lanthanum titanium niobium nitride (LaTi3NbN5) [Cmc2_1], (130) face / DFT-r2SCAN / E_vac − E_F 2.6 eV